DFT results

Formula & Case & Method & Remark & Shortest bond length O-Hf [Å] & Longest bond length O-Hf [Å] & Bond length O-C (to the adsorbate) [Å] \\
\hline
clean m-HfO$_{2}$(-111) & surface O atom (bonded to 2 Hf, and to C of the adsorbate; level with the adsorbate-free surface's top heavy atom) beside intact adsorbed hexafluoroacetylacetone (enol), surface concentration Γ = 0.76 nm⁻² & r2SCAN+rVV10 & at best metastable, as a reacted form is lower & 2.13 & 2.22 & 1.37 \\